DFT results

r²SCAN+rVV10 gives the band of the Mo-O stretch of O bonded to Mo (one mode per cell) at the reacting site after the step O-MoOCl3* + H2O → O-MoOCl2(OH)* + HCl (earlier: MoOCl4 binds at O-H and loses Cl as HCl) on α-cristobalite SiO2(101) with 4.9 single silanols per nm² (1.6 nm² cell) (remark: not checked against measurements; the product may have lower forms) an infrared band strength per cell for out-of-plane polarisation of 17 km/mol. r²SCAN on HSE06 geometries predicts that a substitutional gallium dopant adjacent to a substitutional platinum dopant in c-elemental silicon (charge 0, spin 1/2, about Cs symmetry, nucleus: Pt with 3 Si at 2.33 to 2.35 Å and 1 Ga at 2.50 Å, part of the defect and with the most spin) has an integrated spin magnetization in the atom's Voronoi volume of 0.201 electrons. rev-vdW-DF2 gives an adlayer of MeCp on Al-terminated D023-ZrAl3(110) (1.47 nm² cell) (remark: lies above a mixture of thinner and denser layers in rev-vdW-DF2) a Φ(θ = 3.4 nm⁻²) of 3.71 eV and a Δq_Bader per adsorbate (mean, negative for electron gain) at 3.4 nm⁻² of -0.80 e. LAK on r²SCAN geometries predicts that an O atom (bonded to 1 In and 1 Ga at 1.81 to 2.08 Å) in amorphous multicomponent oxide with In, Ga and Zn cations in a mole ratio of 2:1:1 (defect-free, quenched sample 8) (remark: such values missed their lab check; a learned potential made the glass; the sign means little, as η is near 1) has a ¹⁷O quadrupole coupling C_Q (eQV_zz/h) of -3.87 MHz. DD-RSH-CAM gives calcium replacing gallium in luzonite-type Ga₃AlAs₄ (an ordered alloy) (remark: unreliable, as a larger cell changes the relaxation energy greatly; this method missed its lab check on levels) a relaxation energy E_rel (electron capture, initial charge 0) of 0.19 eV and a ⟨ħω⟩ (e⁻ capture, initial q = 0) of 21 meV. r²SCAN+rVV10 predicts that a rearranged configuration of clean monoclinic ZrO₂(001) after F-for-O substitution (11.2 O nm⁻², 2 F per O) (1.07 nm² cell) (remark: a rebuilt layer, which a real surface needn't reach; from a provisional projection) has an initial-state average ICOHP of the back bonds to O left unbroken, for surface Zr that gains 2 added F neighbors of -4.15 eV and an average Zr-O back-bond ICOHP after surface modification (unbroken bonds, surface Zr with 2 added F) of -4.28 eV. RPBE predicts that one Ag adatom at the triangular-microfaceted B step of the Pt(111) surface (remark: the same calculation in r2SCAN+rVV10 missed its lab check on metal adatoms; the program warned about an electronic state) has an adatom adsorption energy at the lower step edge, referenced to the isolated atom (negative if bound) of -2.332 eV. LAK on r²SCAN geometries gives a Zn atom (bonded to 4 O; 3.47 Å from the defect) at an O vacancy holding one H (charge +1; as H on metal; the missing O was bonded to 1 In and 3 Zn; nearest metals Zn at 2.1 Å, Zn at 2.2 Å, Zn at 2.4 Å, In at 2.4 Å and Zn at 3.1 Å) in amorphous In-Zn-O with In:Zn = 1:5 (remark: such values missed their lab check; a learned potential made the glass) a ⁶⁷Zn quadrupole coupling C_Q (eQV_zz/h) of -14.4 MHz.